DFT results

•C≡Si3 defect near the interface of SiO$_{2}$ on polar-face 4H-SiC in model 3, 0.8 Å into the 4H-SiC from interface 2, the C face, (000-1), of 4H-SiC against SiO2, total charge 0, reaction: C• + H2 → C-H + H | HISS (remark: one path at one site in one model; the same calculation in HSE06 missed its lab check) | forward barrier height: 0.30 eV | reverse barrier: 0.37 eV | reaction energy, ΔE: -0.07 eV